DFT results

r2SCAN meta-GGA run on wurtzite AlN (space group P63mc), Zn on Al's site next to a vacancy of Al, in the lowest form on its migration path (remark: the pair may not be bound; a rival form or path lies close; an unsure charge correction; not checked against measurements) finished: Ω_rel for q = -4 with EF at the valence-band maximum = 12.2 Å³, charge-state -4 relaxation volume, Fermi level pinned to the conduction band edge = -14.7 Å³
optB88-vdW//rev-vdW-DF2 run on reaction N(CH3)3* + O* → CH3N(CH2)CH3* + OH* on the Mo(110) surface (remark: not checked against measurements) finished: energy of reaction with all species adsorbed separately = 0.49 eV
LAK on r²SCAN geometries run on amorphous In-Ga-Zn oxide (In:Ga:Zn = 1:1:2), In atom (neighbours O at 2.05, 2.07, 2.07 and 2.11 Å; nearest metal Zn at 2.94 Å; 3.15 Å from the defect) at interstitial H (charge 0; as H on metal; nearest metals Zn at 1.8 Å, Ga at 2.7 Å, Zn at 2.9 Å, In at 2.9 Å and In at 3.2 Å) (remark: a learned potential made the glass; the structure isn't a minimum in HSE06; this form is never the stable one in HSE06) finished: local s spin magnetization inside the PAW sphere = -0.001 electrons, p spin population ρp inside the atom's PAW sphere = -0.002 electrons, spin-up minus spin-down d occupation in the atom's PAW sphere = 0.000 electrons
r2SCAN meta-GGA run on ZrO2:Sb (Pca2₁, 12.5% cation-site substitution, 3.12% of O sites vacant for charge balance), zero stress, single Zr28Sb4O62 SQS, homogeneous polarization switching via the tetragonal phase (remark: the same calculation in r2SCAN+rVV10 missed its lab check; probably an upper bound; real films switch at far lower fields) finished: Ec,int from the path's maximum slope, forward direction = 11.8 MV/cm, intrinsic coercive field for backward switching, from the steepest slope of the energy path = 4.3 MV/cm